{"formula": "IrPtNi2Al4", "sg": "I4mm", "case": "(100) surface, 8.1 Å thick film", "xc": "GGA-PBEsol", "work function [eV]": 4.94}
{"formula": "Ti5Te", "sg": "Cmmm", "case": "(100) surface, 6.0 Å film", "xc": "r²SCAN", "work function [eV]": 3.80}